PBEsol gives Zn$_{4}$Cd$_{3}$SSe$_{6}$ (Cm, #8) an E$_{form}$ of -0.6 eV/atom.

MACE-MPA-0 (machine-learned potential) gives the Sc-Nb-Cu-Ga compound ScNbCu$_{4}$Ga$_{2}$ (P4/mmm, #123) an E$_{form}$ of -0.1 eV/atom.

TM predicts that the barium strontium platinum germanide BaSrPt$_{2}$Ge$_{6}$ (Amm2, #38) (remark: doubtful: it includes the strain energy of another functional's geometry) has an E$_{form}$ of -0.7 eV/atom.

PBEsol predicts that the cesium lithium chromium fluoride Cs$_{2}$LiCrF$_{6}$ (P$\bar{3}$m1, #164) has an E$_{form}$ of -2.9 eV/atom.

HSE06 gives the gold silicide Au$_{4}$Si (I$\bar{4}$2m, #121) (remark: doubtful: it includes the strain energy of another functional's geometry) an E$_{form}$ of 0.0 eV/atom.

r²SCAN gives ScPS$_{2}$ (C2/c, #15) an E$_{form}$ of -1.0 eV/atom.

PBEsol gives YNa$_{2}$SbO$_{4}$ (P2/m, #10) an E$_{form}$ of -2.1 eV/atom.

AM05 gives Mg3Y4Ag (P4/mmm) (remark: doubtful: it includes the strain energy of another functional's geometry) an E$_{form}$ of -0.1 eV/atom.